Within r2SCAN+rVV10, the cubic zirconia(110)/strontium carbonate (101) interface is found to have an ideal work of separation (W_sep) of 1.02 J/m^2, a minimum interfacial distance of 2.26 Å and an interface dipole barrier of 1.16 eV.